wurtzite AlN with As on 4.17% of the anion sites (stress-free, Al48N46As2 cell) was studied in r²SCAN+rVV10 (remark: this method missed its lab check), where its kt² equals 5.8 %.